Calculated properties

With RPBE//r2SCAN+rVV10, we obtain for the reaction Hf* + F* + H(Me2amd)(g) → Hf(Me2amd)* + HF(g) (Me2amd = N,N'-dimethylacetamidinate) at a top Hf atom (originally bonded to already come out onto the surface, 6.3 Å from its site, and has 6 F) on fluorinated (-111) surface of monoclinic HfO2 with 18.3 F atoms per nm² (in a rebuilt form of the surface, 1.31 nm² cell) (remark: not checked against measurements; the surface has many rebuilt forms, and lower ones may exist; the surface is metastable, as it has a lower form) a ligand uptake energy (negative = exothermic) of 1.42 eV.
With RPBE//r2SCAN+rVV10, we obtain for the reaction Al(py)* + pyridine(g) → Al(py)2* (py = pyridine) at a top Al atom (originally bonded to 5 F) on (01-12) surface of α-AlF3 at its pentacoordinate site (1.92 nm² cell) (remark: not checked against measurements; a state may be metastable) a ligand uptake energy (negative = exothermic) of 1.36 eV.
Calculations on the reaction Al(hfac)* + F* + Hhfac(g) → Al(hfac)2* + HF(g) at a top Al atom (originally bonded to 2 O and 2 F) on amorphous Al2O3 with 7.2×10¹⁴ F atoms/cm² (1.11 nm² cell) with ωB97M-V//r2SCAN+rVV10 (remark: not checked against measurements; a state may be metastable; crowded by its periodic images; one patch of a glass that a learned potential made; the surface is metastable, as it has a lower form) yield a ligand uptake energy (negative = exothermic) of -0.18 eV.
Calculations on the reaction Zr(C2H5)2* + F* + Zn(C2H5)2(g) → Zr(C2H5)3* + ZnF(C2H5)(g) at the added Zr atom (originally bonded to 6 F) on β-ZrF4(100) with one extra ZrF4 unit (1.54 nm² cell) with RPBE//r2SCAN+rVV10 (remark: not checked against measurements) yield a ligand uptake energy (negative = exothermic) of 1.09 eV.
Calculations on the reaction HfBr* + F* + HBr(g) → HfBr2* + HF(g) at a top Hf atom (originally bonded to 6 F) on HfF4(100) (1.52 nm² cell) with ωB97M-V//r2SCAN+rVV10 (remark: not checked against measurements; a state may be metastable) yield a ligand uptake energy (negative = exothermic) of 0.33 eV.